Calculations on the C_O-La_Hf complex in monoclinic HfO2 (charge -2, spin 1/2, on the O site with 4 Hf at a mean 2.20 Å, about C1 symmetry, nucleus: La with 6 O at 2.25 to 2.46 Å and 1 C at 2.37 Å, part of the defect, 2.37 Å from the atom with the most spin) with HSE yield a net spin within the atom's Voronoi cell of 0.086 electrons, a site-projected net spin of s character (PAW sphere) of 0.008 electrons, a local p-channel spin population (PAW-sphere projection) of 0.029 electrons, a d-projected spin magnetization within the atom's PAW sphere of 0.041 electrons and a f-orbital spin population in the atom's PAW sphere of 0.014 electrons.